We ran r²SCAN on tetragonal Pr<sub>3</sub>Sm<sub>2</sub>Ge<sub>3</sub> (I4cm, No. 108) (remark: 4f moments left out; the magnetic order is undecided) and found that its max. atomic moment is 0.23 μ_B, its μ<sub>0M</sub> is 0.13 T, its absolute DOS spin polarization at E<sub>F</sub> is 30 % and its energy advantage of parallel spin alignment over the best alternative arrangement is 2 meV per magnetic atom.
We ran r2SCAN+U+rVV10 on monoclinic CuPd(HCO<sub>3</sub>)(NO<sub>3</sub>)<sub>3</sub> (P2<sub>1</sub>, No. 4) (remark: the magnetic order is undecided) and found that its max. atomic moment is 0.72 μ_B, its μ<sub>0M</sub> is 0.05 T and its energy advantage of parallel spin alignment over the best alternative arrangement is 0.0 meV per magnetic atom.